Calculated properties

* orthorhombic WP2 [No. 36]: DFT-PBE heat of formation -0.41 eV per atom
* trigonal MgBaRaH6 [No. 156]: DFT-r2SCAN heat of formation -0.54 eV per atom
* Cs3Li2Y5O10 [P3m1]: DFT-r2SCAN heat of formation -2.96 eV per atom
* hexagonal Mo2Ba3O9 [No. 194]: DFT-r2SCAN heat of formation -2.78 eV per atom